crystal & system & method & remark & result \\
\hline
amorphous In-Ga-Zn oxide (In:Ga:Zn = 10:1:1) & O atom (bonded to 2 In, 1 Ga and 1 Zn at 1.91 to 2.32 Å), defect-free, quenched sample 7 & HSE06 on r2SCAN geometries & such values missed their lab check; a learned potential made the glass & C_Q (e²qQ/h) of ¹⁷O -2.50 MHz \\
amorphous In-Ga-Zn-O (In:Ga:Zn = 1:4:1) & O atom (bonded to 1 In and 2 Ga at 1.80 to 2.31 Å), pristine structure from quench run 6 & DFT (r2SCAN) & such values missed their lab check; a learned potential made the glass; the sign means little, as η is near 1 & C_Q (e²qQ/h) of ¹⁷O -5.27 MHz; asymmetry parameter η of the electric field gradient tensor 1 \\
amorphous indium-gallium oxide (2:1 In:Ga) & O atom (bonded to 1 In and 2 Ga at 1.85 to 2.26 Å), pristine structure from quench run 3 & DFT (r2SCAN) & such values missed their lab check; a learned potential made the glass & C_Q (e²qQ/h) of ¹⁷O 3.03 MHz; asymmetry parameter η of the electric field gradient tensor 0.82 \\
amorphous gallium-zinc oxide (1:1 Ga:Zn) & O atom (bonded to 1 Ga and 3 Zn; 2.78 Å from the defect) at an O vacancy (charge +2; the missing O was bonded to 2 Ga and 2 Zn; nearest metals Ga at 1.9 Å, Zn at 2.2 Å, Zn at 2.3 Å, Ga at 3.3 Å and Zn at 3.6 Å) & LAK on r2SCAN geometries & such values missed their lab check; a learned potential made the glass; includes a lasting rearrangement of the glass & C_Q (e²qQ/h) of ¹⁷O -4.43 MHz \\
amorphous indium-gallium oxide (1:5 In:Ga) & O atom (bonded to 3 Ga; 3.88 Å from the defect) at interstitial H (charge -1; as a hydroxyl; nearest metals Ga at 2.4 Å, In at 2.6 Å, Ga at 2.7 Å, Ga at 2.9 Å and Ga at 2.9 Å) & DFT (r2SCAN) & such values missed their lab check; a learned potential made the glass; metals trap two of the electrons, and in HSE06 such forms are almost never as stable as charge +1 & C_Q (e²qQ/h) of ¹⁷O 6.28 MHz; asymmetry parameter η of the electric field gradient tensor 0.38 \\
amorphous In-Ga oxide (In:Ga = 3:1) & O atom (bonded to 2 In and 2 Ga; 3.67 Å from the defect) at interstitial H (charge -1; as H on metal; nearest metals In at 1.8 Å, In at 2.1 Å, In at 2.3 Å, In at 2.8 Å and In at 3.5 Å) & HSE06 on r2SCAN geometries & such values missed their lab check; a learned potential made the glass; usually not the lowest form at this charge & C_Q (e²qQ/h) of ¹⁷O 2.99 MHz \\
amorphous gallium-zinc oxide (5:1 Ga:Zn) & O atom (bonded to 2 Ga and 1 Zn at 1.85 to 1.99 Å), pristine structure from quench run 3 & HSE06 on r2SCAN geometries & such values missed their lab check; a learned potential made the glass & C_Q (e²qQ/h) of ¹⁷O 5.19 MHz \\
amorphous indium-gallium oxide (1:1 In:Ga) & O atom (neighbours Ga at 1.86 Å (which has 4 O), Ga at 1.95 Å (6 O), In at 2.09 Å (6 O); 2.39 Å from the defect) at interstitial H (charge -1; as H on metal; nearest metals Ga at 1.5 Å, In at 2.0 Å, In at 2.8 Å, Ga at 3.1 Å and In at 3.5 Å) & DFT (r2SCAN) & such values missed their lab check; a learned potential made the glass; usually not the lowest form at this charge & C_Q (e²qQ/h) of ¹⁷O 5.51 MHz; asymmetry parameter η of the electric field gradient tensor 0.22 \\
amorphous gallium-zinc oxide (1:5 Ga:Zn) & O atom (bonded to 1 Ga and 2 Zn; 3.53 Å from the defect) at an O vacancy with one H 2.5 Å away (charge -1; as H on metal; the missing O was bonded to 1 Ga and 3 Zn; the metals nearest to the vacant site are Ga at 1.6 Å, Zn at 1.6 Å, Zn at 1.7 Å, Zn at 2.5 Å and Ga at 3.2 Å) & LAK on r2SCAN geometries & such values missed their lab check; a learned potential made the glass; metals trap two of the electrons, and in HSE06 such forms are almost never as stable as charge +1 & C_Q (e²qQ/h) of ¹⁷O 3.40 MHz \\
amorphous In-Ga-Zn-O (In:Ga:Zn = 2:1:1) & O atom (bonded to 3 In and 1 Ga; 3.44 Å from the defect) at an O vacancy with one H 2.6 Å away (charge -1; as H on metal; the missing O was bonded to 1 In, 1 Ga and 2 Zn; the metals nearest to the vacant site are Ga at 1.6 Å, In at 1.7 Å, Zn at 2.2 Å, Zn at 2.3 Å and Zn at 3.6 Å) & DFT (r2SCAN) & such values missed their lab check; a learned potential made the glass; metals trap two of the electrons, and in HSE06 such forms are almost never as stable as charge +1 & C_Q (e²qQ/h) of ¹⁷O -2.74 MHz; asymmetry parameter η of the electric field gradient tensor 0.53 \\
amorphous gallium-zinc oxide (1:2 Ga:Zn) & O atom (bonded to 4 Zn; 3.34 Å from the defect) at interstitial H (charge +1; as a hydroxyl; nearest metals Zn at 2.3 Å, Zn at 2.4 Å, Ga at 2.6 Å, Zn at 2.7 Å and Zn at 3.1 Å) & DFT (r2SCAN) & such values missed their lab check; a learned potential made the glass; includes a lasting rearrangement of the glass; the sign means little, as η is near 1 & C_Q (e²qQ/h) of ¹⁷O -1.68 MHz; asymmetry parameter η of the electric field gradient tensor 0.93 \\
amorphous indium-zinc oxide (1:5 In:Zn) & O atom (bonded to 2 In and 2 Zn at 1.98 to 2.23 Å), pristine structure from quench run 3 & DFT (r2SCAN) & such values missed their lab check; a learned potential made the glass & C_Q (e²qQ/h) of ¹⁷O 2.43 MHz; asymmetry parameter η of the electric field gradient tensor 0.58 \\
amorphous In-Ga-Zn-O (In:Ga:Zn = 1:2:1) & O atom (bonded to 1 Ga and 2 Zn; 3.42 Å from the defect) at interstitial H (charge -1; as a hydroxyl; nearest metals Zn at 2.5 Å, Zn at 2.5 Å, Ga at 2.6 Å, Ga at 2.6 Å and Ga at 2.9 Å) & HSE06 on r2SCAN geometries & such values missed their lab check; a learned potential made the glass; metals trap two of the electrons, and in HSE06 such forms are almost never as stable as charge +1; includes a lasting rearrangement of the glass & C_Q (e²qQ/h) of ¹⁷O 4.85 MHz \\
amorphous In-Ga-Zn-O (In:Ga:Zn = 2:3:1) & O atom (bonded to 2 In, 1 Ga and 1 Zn at 1.82 to 2.47 Å), pristine structure from quench run 6 & HSE06 on r2SCAN geometries & such values missed their lab check; a learned potential made the glass; the sign means little, as η is near 1 & C_Q (e²qQ/h) of ¹⁷O 2.94 MHz \\
amorphous In-Ga-Zn oxide (In:Ga:Zn = 1:3:6) & O atom (bonded to 1 Ga and 3 Zn; 3.24 Å from the defect) at an O vacancy with one H 2.5 Å away (charge -1; as H on metal; the missing O was bonded to 1 Ga and 2 Zn; the metals nearest to the vacant site are Zn at 1.3 Å, Ga at 1.7 Å, Ga at 2.8 Å, Zn at 2.9 Å and Zn at 3.4 Å) & LAK on r2SCAN geometries & such values missed their lab check; a learned potential made the glass; metals trap two of the electrons, and in HSE06 such forms are almost never as stable as charge +1 & C_Q (e²qQ/h) of ¹⁷O 4.29 MHz \\
amorphous In-Ga-Zn-O (In:Ga:Zn = 1:1:4) & O atom (bonded to 1 Ga and 2 Zn at 1.83 to 1.93 Å), pristine structure from quench run 6 & DFT (r2SCAN) & such values missed their lab check; a learned potential made the glass & C_Q (e²qQ/h) of ¹⁷O 3.54 MHz; asymmetry parameter η of the electric field gradient tensor 0.47 \\